DFT results

Na4P2S7 (C2) by r2SCAN+rVV10 → crystal density 1.95 g/cc, E_hull (compound itself excluded from the hull) 41 meV atom⁻¹, cohesive energy per atom 3.44 eV/atom
Li₂Mn₂Hg₁₃O₃ (C2/m, #12) by r²SCAN → crystal density 11.32 g/cc, cohesive energy per atom 1.87 eV/atom, electronic DOS g(E_F) 0.29 per eV per atom
CrVO4 (Cc) by r²SCAN → crystal density 4.65 g/cc, E_hull (compound itself excluded from the hull) 39 meV atom⁻¹, cohesive energy per atom 5.71 eV/atom
NiVO(PO₄) (C2/m, #12) by r2SCAN+U → crystal density 4.19 g/cc, E_hull (compound itself excluded from the hull) 13 meV atom⁻¹
CsTaI₆ (C2/c, #15) by r2SCAN+rVV10 → crystal density 5.52 g/cc, E_hull (compound itself excluded from the hull) -30 meV atom⁻¹, cohesive energy per atom 3.11 eV/atom
Cs₂GeSi (P-42m, #111) by r²SCAN → crystal density 2.92 g/cc, E_hull (compound itself excluded from the hull) 228 meV atom⁻¹, cohesive energy per atom 2.49 eV/atom
LiV₃O₆ (R-3, #148) by r²SCAN → crystal density 4.47 g/cc, cohesive energy per atom 5.88 eV/atom, electronic DOS g(E_F) 0.352 per eV per atom
CdInCl₃ (Pm-3m, #221) by r2SCAN+rVV10 → crystal density 4.06 g/cc, E_hull (compound itself excluded from the hull) 62 meV atom⁻¹, cohesive energy per atom 2.79 eV/atom
CaBiO₂Br (P2₁/m, #11) by vdW-DF3-opt2 → crystal density 5.74 g/cc, E_hull (compound itself excluded from the hull) 16 meV atom⁻¹
N₃S₄Cl (P2₁/m, #11) by r2SCAN+D4 → crystal density 2.07 g/cc, E_hull (compound itself excluded from the hull) 412 meV atom⁻¹
KReBr₄Cl₂ (C2/c, #15) by r²SCAN → crystal density 4.35 g/cc, E_hull (compound itself excluded from the hull) 15 meV atom⁻¹, cohesive energy per atom 2.98 eV/atom, electronic DOS g(E_F) 0.35 per eV per atom
KLu2AuO4 (P-6m2) by r2SCAN+rVV10 → crystal density 8.88 g/cc, cohesive energy per atom 5.92 eV/atom